Computed values

Li2WN2 in P63/mmc (temperature: 300) was studied in Boltzmann equation in PET-MAD, on a structure that the potential relaxed and DFT didn't, where its relative coherence contribution to the lattice thermal conductivity at room temperature (BTE, machine-learned potential) equals 0.23 %, its relative weight of the four-phonon channel in the scattering of phonons that carry heat, from MLIP-based Boltzmann transport at room temperature equals 2.1 %, its phonon mean-free-path at a normalised accumulated thermal conductivity of 0.5 at room temperature (Peierls–Boltzmann equation, ML interatomic potential) equals 127.9 nm, its 300 K lattice thermal conductivity (LTC) along a from the Peierls–Boltzmann equation using a machine-learned potential equals 88.07 W/(m K), its κ<sub>ph</sub>,b (300 K, MLIP + BTE) equals 88.07 W/(m K) and its lattice contribution to the c-axis thermal conductivity at room temperature from Boltzmann transport theory with a machine learning potential (MLP) equals 13.21 W/(m K).
Within r2SCAN, Hf<sub>5</sub>CuSn<sub>3</sub> in P6<sub>3</sub>/mcm, no. 193 is found to have a formation enthalpy of -0.43 eV per atom.
Within r2SCAN+D3, RhPt2 in P-3m1 is found to have a volume of 14.7 Å^3/atom.
Within r2SCAN, Ge<sub>2</sub>N<sub>3</sub>H in P-3, no. 147 is found to have a formation enthalpy of -0.17 eV per atom.